Calculated properties

compound & system & theory & Zr-O distance at the transition state (a bond that the reaction forms) [Å] & Cl-Ti distance at the transition state (a bond that the reaction forms) [Å] & Zr-Cl distance at the transition state (a bond that the reaction breaks) [Å] \\
\hline
bare anatase TiO2(101) & reaction ZrCl4 → ZrCl3* + Cl* (dissociative adsorption), 1.16 nm² cell & r²SCAN+rVV10 & 1.93 & 2.31 & 3.36 \\